Calculations on Ti3SeBr7 [P3] with r2SCAN+U+rVV10 yield an energy above hull of 10 meV/atom and a density of 4.37 g/cm³. Calculations on AgPb(BF₄)F₂ [P1, triclinic] with r2SCAN+rVV10 yield a formation energy of -2.50 eV/atom. Calculations on C₇H₈N₂O₃S [P1̄, triclinic] with r2SCAN+rVV10 shifted to the HSE06 gap yield an onset of direct absorption at 1 per μm of 3.58 eV, a computed onset above band gap of 0.25 eV, an onset of direct absorption at 10 per μm of 3.58 eV, a direct absorption at 589 nm of 0.00 per μm and an efficiency of an ideal solar cell 0.5 μm thick by direct absorption of 0.9 %. Calculations on Sr₃Mg₃Ag₈ [Immm, orthorhombic] with DFT-r2SCAN yield a plasma frequency of 4.59 eV, a rms Fermi velocity of 7.10 ×10⁵ m/s, a resistivity times mean free path of 17.5 ×10⁻¹⁶ Ω m², a lowest plasma frequency of 4.12 eV, a highest plasma frequency of 5.34 eV and a resistivity times mean free path along best axis of 13.3 ×10⁻¹⁶ Ω m². Calculations on Au₂SnTe₂ [R3̄m, rhombohedral] with r2SCAN+rVV10 yield a volume of 26.8 Å³/atom. With DFT-r2SCAN, we obtain for Cu₃Au₂Zn₆ [Imm2, orthorhombic] a permittivity at 633 nm (ε1) of -12 and a permittivity at 633 nm (ε2) of 13. Calculations on Po₃Br [P1̄, triclinic] with r2SCAN+rVV10 yield a mean Bader basin volume (Po) of 37.0 Å³ and a mean Bader basin volume (Br) of 35.1 Å³. Calculations on Ni₂MnSnO₆ [R3, rhombohedral] with r2SCAN+U yield an elastic constant (C11) of 346 GPa, an elastic constant (C12) of 148 GPa, an elastic constant (C13) of 143 GPa, an elastic constant (C33) of 306 GPa, an elastic constant (C44) of 115 GPa and an elastic constant (C14) of -5.1 GPa. Calculations on La₂IrGe₃ [P6/mmm, hexagonal] with DFT-r2SCAN yield a wavelength (dip in reflectance) of 420 nm and a reflectance (dip in reflectance) of 41 %. With DFT-r2SCAN, we obtain for Rh₂PdGa₂ [P4/mbm, tetragonal] a field gradient Vzz (Rh) of -1.94 ×10²¹ V/m², a field gradient's asymmetry (Rh) of 0.75, a field gradient Vzz (Pd) of -4.47 ×10²¹ V/m², a field gradient's asymmetry (Pd) of 0.00, a quadrupole coupling size (Pd) of 71.3 MHz and a highest NQR line (Pd) of 21.4 MHz. Calculations on Mg₂Co₃Ge [P6₃/mmc, hexagonal] with DFT-r2SCAN yield a mean Bader basin volume (Mg) of 5.6 Å³, a mean Bader basin volume (Co) of 17.1 Å³ and a mean Bader basin volume (Ge) of 20.0 Å³. With DFT-r2SCAN, we obtain for Sc₂MgPt₄Zn [R3̄m, rhombohedral] a plasma frequency of 6.84 eV, a rms Fermi velocity of 8.12 ×10⁵ m/s, a resistivity times mean free path of 8.83 ×10⁻¹⁶ Ω m², a lowest plasma frequency of 6.83 eV, a highest plasma frequency of 6.85 eV and a resistivity times mean free path along best axis of 8.80 ×10⁻¹⁶ Ω m².